Compound & Symmetry & Functional & Result \\
\hline
NaBeAlF$_6$ & P$\bar{3}$1c, #163 & HSE06 & theoretical VBM–CBM gap 10.51 eV \\
La$_2$MgTiO$_6$ & P2$_1$/m, #11 & r2SCAN, of the electrons alone, at long wavelengths & refr. index 2.208; birefringence 0.043 \\